| formula | symmetry | method | remark | heat of formation [eV per atom] |
|---|---|---|---|---|
| OsTlOCl4 | C2/m | r2SCAN | doubtful: it includes the strain energy of another functional's geometry | -0.9 |
| Cs3AgO | P6_3/mmc | PBEsol | - | -0.6 |
| Ta2W2Ir | I4/mmm | r2SCAN+rVV10 | - | -0.2 |
| CsAgSeF6 | P312 | PET-MAD-S 1.6+D3(BJ) (machine-learned potential) | - | -1.9 |
| MgZn5CdTe7 | Cm | r2SCAN | - | -0.6 |
| Ag3LiS2 | R-3m | PBEsol | - | -0.3 |
| In4PAs3 | Pm | r2SCAN+D3(BJ) | doubtful: it includes the strain energy of another functional's geometry | -0.4 |
| Cs2CdO2 | I4/mmm | PBEsol+D3 | - | -1.3 |
| Ti2MoCN2 | I4/mmm | PET-OMAD-S (machine-learned potential) | - | -1.2 |
| WTa2S5Te | P3m1 | r2SCAN+D3(BJ) | - | -1.0 |
| V3CN2 | Immm | SCAN | doubtful: it includes the strain energy of another functional's geometry | -1.0 |
| LiMgPtSn | F-43m | r2SCAN | - | -0.7 |